{"formula": "an O vacancy near the interface of HfO2/SiO2 on Si(001)", "case": "1.1 Å into the amorphous SiO2 from interface 1, the upper (001) face of Si against SiO2, total charge 0, reaction: Si-Si + HF → Si-F + H-Si", "xc": "HSE06 hybrid DFT", "remark": "one path at one site in one model; may include a change elsewhere in the stack; not checked against measurements", "energy of the initial state with respect to the neutral site plus free HF [eV]": -0.16, "energy of the transition state with respect to the neutral site plus free HF [eV]": 0.75, "final-state energy, EFS, with the bare neutral site and HF in the gas phase as the energy zero [eV]": -2.78}
{"formula": "amorphous In-Ga-Zn-O (In:Ga:Zn = 2:1:2)", "case": "O atom (neighbours Ga at 1.90 Å (which has 4 O), Zn at 1.97 Å (4 O), Zn at 2.00 Å (4 O), Zn at 2.13 Å (5 O)), defect-free quenched configuration #3", "xc": "HSE06 ΔSCF on r²SCAN geometries", "remark": "not checked against measurements; a learned potential made the glass", "O 1s core-level binding energy shift relative to the O average in the defect-free film [eV]": 0.53}
{"formula": "rutile TiO2", "case": "(100) film strained 25% of the way to the lattice of IrO2, space group P42/mnm, the ideal rutile cell's axes, single domain at 0 K and fixed strain", "xc": "DFT-LDA", "remark": "the same calculation in r2SCAN+rVV10 missed its lab check; functionals disagree on whether it's polar; undoped rutile TiO2 comes out much too soft", "large-signal εr (E ⊥ film plane, ±1 MV/cm)": 219, "out-of-plane polarization change ΔP⊥ under an applied field of 1 MV/cm [μC cm⁻²]": 19.34, "out-of-plane Wst at 1 MV/cm [J/cm³]": 8.38}
{"formula": "amorphous In-Ga oxide (In:Ga = 1:2)", "case": "Ga atom (bonded to 5 O at 1.85 to 2.00 Å), defect-free, quenched sample 1", "xc": "r2SCAN meta-GGA", "remark": "such values missed their lab check; a learned potential made the glass", "⁷¹Ga quadrupole coupling constant (C_Q) [MHz]": -17.1, "ηQ": 0.55}
{"formula": "cubic OsSi", "sg": "Pm-3m", "case": "O interstitial", "xc": "LAK + defect scattering theory", "remark": "not checked against measurements; spin-orbit coupling would change it", "residual resistivity increase per at.% of defects, dilute limit [μΩ cm per at.%]": 26.0}
{"formula": "gas-phase DEA reaction SiH2I + e⁻ → SiHI + H⁻", "xc": "CCSD(T)//ωB97X-D3(BJ)", "remark": "not checked against measurements", "thermodynamic threshold (T = 0 K) [eV]": 1.77}
{"formula": "gas-phase reaction Y(iPrCp)3 → Y(iPrCp)2 + iPrCp", "xc": "PBE0-D3(BJ)", "remark": "not checked against measurements", "BDE_298 [kJ mol⁻¹]": 385.4, "ΔS of reaction at T = 298 K and p = 1 bar [J/(mol K)]": 223}
{"formula": "an isolated pair of neutral Ne and S atoms", "case": "lowest electronic state found, relative to the separate atoms", "xc": "scalar-relativistic CCSD(T)", "remark": "not checked against measurements", "pair potential V(r) at r = 1.4 Å [eV]": 6.353, "pair potential V(r) at r = 1.5 Å [eV]": 4.610, "pair potential V(r) at r = 1.6 Å [eV]": 3.489, "pair potential V(r) at r = 1.8 Å [eV]": 2.289, "pair potential V(r) at r = 2 Å [eV]": 1.311, "pair potential V(r) at r = 2.2 Å [eV]": 0.636}
{"formula": "Ir adatom on a free-standing 1H-MoSe2 monolayer with a V_Se2 column vacancy (top and bottom Se of the same column missing)", "xc": "HSE06+rVV10 on r²SCAN+rVV10 geometries", "remark": "the same calculation in r2SCAN+rVV10 missed its lab check", "adsorption energy at the most stable site, relative to the isolated atom (positive = bound) [eV]": 5.39, "transition-state energy for penetration relative to the free atom [eV]": -5.00, "energy at the most stable site relative to an adatom on the pristine sheet [eV]": -2.59, "ΔETS for passing through the sheet (ref. adatom on pristine sheet) [eV]": -2.19}
{"formula": "aqueous [Al(C2H5O7P2)(OH)(H2O)3]⁻ ion", "case": "octahedral, singlet, ligand bound by 2 phosphoryl O, protonated at alcohol O and phosphoryl O; ligand, in any protonation state: 1-hydroxyethane-1,1-diphosphonate", "xc": "B3LYP-D4/C-PCM with no outer waters", "highest ν_harm [cm⁻¹]": 3833}
{"formula": "F⁻ + MnF3 dissociation channel of isolated MnF4⁻", "xc": "ωB97M-V//ωB97X-D3(BJ)", "remark": "not checked against measurements", "energy change on dissociation at 0 K [eV]": 4.14}
{"formula": "rutile TiO2", "case": "(101) film coherently strained to RhO2, space group P21/c, ideal rutile axes, single domain, T = 0 K, constant strain", "xc": "GGA-PBEsol", "remark": "the same calculation in r2SCAN+rVV10 missed its lab check; undoped rutile TiO2 comes out much too soft", "large-signal εr (E ⊥ film plane, ±1 MV/cm)": 321, "out-of-plane polarization change ΔP⊥ under an applied field of 1 MV/cm [μC cm⁻²]": 28.33, "out-of-plane Wst at 1 MV/cm [J/cm³]": 10.72}
{"formula": "SiO2 on Si(001) (model 3)", "case": "Si dangling bond (backed by three Si, a model of the Pb1 centre) near the interface, 1.1 Å into the Si from interface 1, Fermi level at the VBM of Si, against H2 molecules", "xc": "HSE06 hybrid DFT", "remark": "one site in one model; not checked against measurements", "E_f from the H-passivated site, q = +1 [eV]": 0.93, "E_f from the H-passivated site, q = 0 [eV]": 1.05, "E_f from the H-passivated site, q = -1 [eV]": 2.13}
{"formula": "atom of chlorine replacing nickel at the coincidence interface joining the (110) face of NiAl to the (0001) face of ruthenium", "case": "energetically most stable site, one solute per 0.93 nm², matched 8:15 in surface cells, 30° rotated, Ru at -0.2% and -2.2% strain", "xc": "r2SCAN meta-GGA", "remark": "an idealized interface, with no sites tried inside the Ru", "minimum Cl-Ru distance from the solute [Å]": 2.33, "minimum Cl-Al distance from the solute [Å]": 2.55, "minimum Cl-Ni distance from the solute [Å]": 2.57, "Bader charge of the Cl solute [e]": -0.92, "V_Vor(Cl solute) [Å^3]": 14.3}
{"formula": "1T-HfS2-monolayer-supported Ta6 cluster", "case": "most favorable adsorption geometry found, cluster unreacted with the surface", "xc": "r²SCAN+rVV10", "remark": "this method missed its lab check; a much lower form may have been missed; rests on an intact structure that is metastable against reacting with the surface", "reaction energy for dissociation into adsorbed fragments of 3 and 3 atoms [eV]": 4.33}
{"formula": "low-density a-InGaZnO4 model with ρ = 4.75 g·cm⁻³", "case": "In atom (neighbours O at 2.06, 2.09, 2.09, 2.14 and 2.29 Å; nearest metal Ga at 2.94 Å; 2.35 Å from the defect) at an O vacancy (charge +2; the missing O was bonded to 3 In; nearest metals In at 2.3 Å, In at 2.5 Å, In at 2.7 Å, Ga at 3.2 Å and Ga at 3.6 Å)", "xc": "HSE06 ΔSCF on r²SCAN geometries", "remark": "not checked against measurements; a learned potential made the glass; without the cell's charged background, about 0.2 eV higher per unit of positive charge", "In 3d core-level binding energy shift relative to the In average in the defect-free film [eV]": 0.55}
{"formula": "the gas-phase dissociation Ru(cod)(CO) → Ru(CO) + cod", "case": "cod: 1,5-cyclooctadiene", "xc": "B2GP-PLYP-D3(BJ)//ωB97X-D3(BJ)", "remark": "not checked against measurements", "bond cleavage energy at 0 K [eV]": 3.18}
{"formula": "amorphous gallium-zinc oxide (2:1 Ga:Zn)", "case": "Zn atom (bonded to 3 O; 2.58 Å from the defect) at interstitial H (charge -1; as a hydroxyl; nearest metals Zn at 2.6 Å, Zn at 2.6 Å, Zn at 2.6 Å, Zn at 2.7 Å and Zn at 2.7 Å)", "xc": "HSE06 on r²SCAN geometries", "remark": "such values missed their lab check; a learned potential made the glass; metals trap two of the electrons, and in HSE06 such forms are almost never as stable as charge +1; includes a lasting rearrangement of the glass", "QCC C_Q for Zn-67 [MHz]": -22.9}
{"formula": "gaseous SiFCl", "case": "name: chlorofluorosilylene", "xc": "ωB97M-V//ωB97X-D3(BJ)", "Si 3p character of the excess-electron orbital in the relaxed anion [%]": 86, "Cl 3p character of the excess-electron orbital in the relaxed anion [%]": 6, "F 2p character of the excess-electron orbital in the relaxed anion [%]": 5, "RMS radius of the excess-electron orbital in the relaxed anion [Å]": 2.0}
{"formula": "wurtzite ZnO", "case": "defect pair of a H interstitial and a Zn-site vacancy, charge +1, spin 1, about Cs symmetry, nucleus: Zn with 4 O at 1.94 to 2.02 Å, 2.02 Å from the atom with the most spin, mean of 2 alike", "xc": "PBEsol on HSE06 geometries", "eQV_zz/h (⁶⁷Zn) [MHz]": 9.10, "spin-up minus spin-down electron count in the atom's Voronoi cell [electrons]": 0.019}
{"formula": "α-quartz SiO2(0001) with 9.7 geminal silanols per nm²", "case": "etch step (*O)Si(OH)3 + H2O(g) + NH3(g) → *OH + NH3(g) + Si(OH)4(g) (H2O breaking the last Si-O back bond, with NH3 as the proton's relay; once the site has reacted with 1 H2O), 1.44 nm² cell", "xc": "rev-vdW-DF2//r²SCAN+rVV10", "remark": "not checked against measurements; other bonds change too", "ΣE(isolated products) − ΣE(isolated reactants) [eV]": 0.77, "relative energy of the adsorbed product state (separated reactants = 0) [eV]": -0.84, "combined desorption energy of the two volatile products [eV]": 1.62}
{"formula": "MeCHO adsorbed on hydroxylated α-Al2O3(0001), with 15.3 bridging OH per nm²", "case": "molecular adsorption, coverage 0.73 nm⁻²", "xc": "r²SCAN+rVV10", "q_ads (Bader, net) [e]": -0.02, "vacuum-level change caused by the adsorbate [eV]": -0.01}
{"formula": "H2O2 adsorption on Si(100)-2×1 with a single F on each atom of every dimer", "case": "coverage 0.85 per nm², reacted: split into 2 × OH (on Si), 1 O-O bond opened", "xc": "HSE06-D3//r²SCAN+rVV10", "remark": "not checked against measurements; other products may be lower", "reactive adsorption energy from the gas (negative if exothermic) [eV]": -5.77}
{"formula": "acidic hydrolysis of the SiC or SiCO cluster model Si(OH)F2-CH2SiH3 at its Si–C bond by H3O⁺ in the aqueous phase", "case": "3 added explicit waters, c(etchant) = 1 mol/L, along the associative path", "xc": "DLPNO-CCSD(T)/CBS//B3LYP-D4 plus ωB97M-V/SMD solvation", "remark": "this method missed its lab check; the change with temperature is unreliable; probably too high, as the hydronium must stay beside the bond", "per-bond log10 TST rate (rate in s⁻¹) for 1 M etchant at T = 80 °C": -18.7, "per-bond log10 TST rate (rate in s⁻¹) for 1 M etchant at T = 160 °C": -14.9}